DFT results

At the r2SCAN level, an added carbon atom in amorphous Ta4N5 (in one cell, at the highest saddle of the easiest endless path, with nearby atoms N 1.45, Ta 2.09, Ta 2.22, Ta 2.25, Ta 2.33 Å away, without zero-point energy) (remark: not checked against measurements; a most stable site has a host atom moved to another place, and a lower one may have been missed; for H in metallic glasses such barriers are mostly above the measured ones; a learned potential made the glass) shows an Ea for diffusion of 4.68 eV.

At the PBEsol on rescaled r2SCAN geometries level, an added fluorine atom in amorphous W36Si14N50 (not ZPE-corrected, mean across cells) (remark: not checked against measurements; the glass itself settled at a site, which makes this unsure; a most stable site has a host atom moved to another place, and a lower one may have been missed; a cell of the glass isn't fully settled; the settled glass's own saddles weren't calculated, which makes the barrier unsure; an unconverged hop may be higher; for H in metallic glasses such barriers are mostly above the measured ones; a learned potential made the glass) shows an Ea for diffusion of 3.33 eV.

At the PBEsol on rescaled r2SCAN geometries level, an added chlorine atom in amorphous W2C (in one cell, at the highest saddle of the easiest endless path, with nearby atoms W 2.26, W 2.32, W 2.36, W 2.43, C 2.58 Å away, without zero-point energy) (remark: not checked against measurements; the glass itself settled at a saddle, which makes this unsure; a most stable site has a host atom moved to another place, and a lower one may have been missed; for H in metallic glasses such barriers are mostly above the measured ones; a learned potential made the glass) shows an Ea for diffusion of 3.60 eV.

At the RPBE on rescaled r2SCAN geometries level, an added carbon atom in amorphous Ta2N (not ZPE-corrected, mean across cells) (remark: not checked against measurements; a most stable site has a host atom moved to another place, and a lower one may have been missed; an unconverged hop may be higher; for H in metallic glasses such barriers are mostly above the measured ones; a learned potential made the glass) shows an Ea for diffusion of 2.51 eV.

According to r2SCAN, an added sulfur atom in amorphous Ti37Al27C36 (in one cell, at the highest saddle of the easiest endless path, with nearby atoms Al 2.39, Al 2.41, Ti 2.45, Ti 2.45, Ti 2.55, Al 2.74 Å away, without zero-point energy) (remark: not checked against measurements; a most stable site has a host atom moved to another place, and a lower one may have been missed; for H in metallic glasses such barriers are mostly above the measured ones; a learned potential made the glass) has an Ea for diffusion of 1.87 eV.

According to r2SCAN, an added carbon atom in amorphous Ti42C17N41 (not ZPE-corrected, mean across cells) (remark: not checked against measurements; the glass itself settled at a site, which makes this unsure; a most stable site has a host atom moved to another place, and a lower one may have been missed; an unconverged hop may be higher; the glass itself settled at a saddle, which makes this unsure; one hop may have a higher saddle; exchange with the host's own atoms wasn't searched, and may be easier; for H in metallic glasses such barriers are mostly above the measured ones; a learned potential made the glass) has an Ea for diffusion of 3.16 eV.

According to r2SCAN, an added oxygen atom in amorphous Ru80P20 (not ZPE-corrected, mean across cells) (remark: not checked against measurements; a most stable site has a host atom moved to another place, and a lower one may have been missed; for H in metallic glasses such barriers are mostly above the measured ones; a learned potential made the glass) has an Ea for diffusion of 1.47 eV.

According to RPBE on rescaled r2SCAN geometries, an added fluorine atom in amorphous Ti47N33O20 (in one cell, at the highest saddle of the easiest endless path, with nearby atoms Ti 2.01, Ti 2.16, O 2.28, Ti 2.42, Ti 2.47 Å away, without zero-point energy) (remark: not checked against measurements; the glass itself settled at a saddle, which makes this unsure; a cell of the glass isn't fully settled; the settled glass's own saddles weren't calculated, which makes the barrier unsure; a most stable site has a host atom moved to another place, and a lower one may have been missed; for H in metallic glasses such barriers are mostly above the measured ones; a learned potential made the glass) has an Ea for diffusion of 2.35 eV.

At the RPBE on rescaled r2SCAN geometries level, an added carbon atom in amorphous TaN (single-cell result, rate-determining transition state of the easiest path percolating through the periodic cell, local environment N 1.37, Ta 2.04, Ta 2.26, Ta 2.27 Å, without zero-point energy) (remark: not checked against measurements; a most stable site has a host atom moved to another place, and a lower one may have been missed; an unconverged hop may be higher; for H in metallic glasses such barriers are mostly above the measured ones; a learned potential made the glass) shows an Ea for diffusion of 4.29 eV.

According to RPBE on rescaled r2SCAN geometries, an added boron atom in amorphous Ti60Ni40 (in one cell, at the highest saddle of the easiest endless path, with nearby atoms Ni 1.88, Ni 1.93, Ti 2.17, Ti 2.23, Ti 2.25, Ti 2.41 Å away, without zero-point energy) (remark: not checked against measurements; a most stable site has a host atom moved to another place, and a lower one may have been missed; the chain of hops may not join up in DFT; a learned potential made the glass) has an Ea for diffusion of 1.90 eV.

At the RPBE on rescaled r2SCAN geometries level, an added chlorine atom in amorphous TiSi (not ZPE-corrected, mean across cells) (remark: not checked against measurements; a site's energy may be too low, if the glass itself settled; a most stable site has a host atom moved to another place, and a lower one may have been missed; one hop may have a higher saddle; a saddle's energy may be too low, if the glass itself settled; an unconverged hop may be higher; for H in metallic glasses such barriers are mostly above the measured ones; a learned potential made the glass) shows an Ea for diffusion of 2.43 eV.

According to RPBE on rescaled r2SCAN geometries, an extra S atom in amorphous TiN (mean over cells, without zero-point energy) (remark: not checked against measurements; a site's energy may be too low, if the glass itself settled; a most stable site has a host atom moved to another place, and a lower one may have been missed; an unconverged hop may be higher; one hop may have a higher saddle; for H in metallic glasses such barriers are mostly above the measured ones; a learned potential made the glass) has an Ea for diffusion of 4.53 eV.